an isolated pair of neutral Pd and Pb atoms, lowest electronic state found, relative to the separate atoms by scalar-relativistic r²SCAN (remark: not checked against measurements) → interaction energy at a separation of 0.4 Å 8363.7 eV, interaction energy at a separation of 0.45 Å 5844.4 eV, interaction energy at a separation of 0.5 Å 4218.8 eV, interaction energy at a separation of 0.6 Å 2358.1 eV, interaction energy at a separation of 0.7 Å 1365.6 eV, interaction energy at a separation of 0.8 Å 809.6 eV
an isolated pair of neutral N and Co atoms, lowest electronic state found, relative to the separate atoms by scalar-relativistic Hartree-Fock (remark: not checked against measurements) → interaction energy at a separation of 0.125 Å 9232.2 eV, interaction energy at a separation of 0.15 Å 6696.1 eV, interaction energy at a separation of 0.2 Å 3805.3 eV, interaction energy at a separation of 0.25 Å 2342.4 eV, interaction energy at a separation of 0.3 Å 1543.8 eV, interaction energy at a separation of 0.35 Å 1073.1 eV